{"formula": "ordered Zr0.5Ti0.5O2", "sg": "I41md", "case": "(110) surface, film thickness 4.7 Å", "xc": "MACE-MPA-0 (machine-learned potential)", "surface energy per unit area [J m-2]": 0.69}
{"formula": "Mo2Ru5", "sg": "R-3m", "case": "(0001) surface, 15.5 Å film", "xc": "DFT (PBEsol)", "surface energy per unit area [J m-2]": 2.12}
{"formula": "AuPtTi", "sg": "P4/nmm", "case": "(100) surface, film thickness 10.1 Å", "xc": "AM05", "remark": "doubtful: it includes the strain energy of another functional's geometry", "surface energy per unit area [J m-2]": 2.47}
{"formula": "InScZr", "sg": "P63/mmc", "case": "(10-10) surface, film thickness 13.0 Å", "xc": "HSE06 hybrid DFT", "remark": "doubtful: it includes the strain energy of another functional's geometry", "surface energy per unit area [J m-2]": 1.46}
{"formula": "Ag2AuIn", "sg": "I4/mmm", "case": "(100) surface, film thickness 8.2 Å", "xc": "r2SCAN meta-GGA", "surface energy per unit area [J m-2]": 0.95}
{"formula": "Hf2AlC MAX phase", "sg": "P63/mmc", "case": "(11-20) surface, 4.9 Å film", "xc": "PET-OMAD-S (machine-learned potential)", "surface energy per unit area [J m-2]": 2.39}
{"formula": "GdP", "sg": "Fm-3m", "case": "(001) surface, 11.3 Å film", "xc": "DFT-LDA", "remark": "doubtful: it includes the strain energy of another functional's geometry", "surface energy per unit area [J m-2]": 0.95}
{"formula": "Ag4Cu", "sg": "P4/mmm", "case": "(110) surface, film thickness 8.1 Å", "xc": "DFT-LDA", "remark": "doubtful: it includes the strain energy of another functional's geometry", "surface energy per unit area [J m-2]": 1.34}
{"formula": "Ge2Ru2Sr", "sg": "Fddd", "case": "(010) surface, film thickness 7.8 Å", "xc": "r²SCAN+SOC", "surface energy per unit area [J m-2]": 1.68}
{"formula": "AlClHgS", "sg": "P3m1", "case": "(11-20) surface, film thickness 5.4 Å", "xc": "r2SCAN meta-GGA", "surface energy per unit area [J m-2]": 0.21}
{"formula": "GaLa2Ni2", "sg": "Cmmm", "case": "(110) surface, film thickness 11.3 Å", "xc": "DFT (PBEsol)", "surface energy per unit area [J m-2]": 1.25}
{"formula": "AuCdKS2", "sg": "P2/c", "case": "(010) surface, film thickness 21.4 Å", "xc": "SCAN+rVV10", "remark": "doubtful: it includes the strain energy of another functional's geometry", "surface energy per unit area [J m-2]": 0.57}